DFT results

the study of a defect (r2SCAN, against HSE06's band edges) gives substitutional Sn on the Ge site in pyrite-type GeN2 a defect's formation energy in mid-gap, under the growth that favours it of 0.97 eV.
r²SCAN gives the Ti4CuO2(10-13) surface (P-3m1, trigonal) a work function of 3.41 eV.
HSE gives HfP2O6F2 (P-3m1, trigonal) a calculated band gap of 6.71 eV.
r²SCAN gives Ti3SiO (Cmcm) a formation energy of -1.60 eV/atom.
r²SCAN predicts that the CaAcIn(11-20) surface (P6_3/mmc, hexagonal) has a surface energy of 0.80 J/m2.
r2SCAN+rVV10 gives the (100) surface of CaPbI4 (C2/m) a semilocal electron affinity of 3.27 eV and a semilocal ionisation energy of 6.25 eV.
RPBE gives the (10-10) surface of Zr5Sn3O (P63/mcm) (slab: large) an adsorption energy of H by RPBE of -0.967 eV.
GGA-PBEsol predicts that the Y2Cu2Zn(1 1 2) surface (Immm, orthorhombic) has a surface energy of 1.24 J/m2.
HSE gives Al2SnO5 (C2/c, monoclinic) a calculated band gap of 5.23 eV.
r²SCAN predicts that Al3O3N (R-3m, rhombohedral) has a density of 3.74 g/cm³, an energy above competing phases of 57 meV/atom and a cohesive energy of 6.21 eV/atom. Experiment gives Al3O3N (cubic, Fd-3m) a density of 3.78 g/cm³ (calculated from lattice parameter).
r²SCAN gives the ScMn2Pt9(1 1 2) surface (P4/mmm, tetragonal) a surface energy of 1.95 J/m2.
r²SCAN predicts that Ga at an interstitial site in Sc8C4N (R-3m, rhombohedral) has a binding energy of one added Ga atom of -1.03 eV, a volume that one added Ga atom takes up of 18.2 Å³ and a change of the cell's net moment with one Ga atom added of -2.74 μB.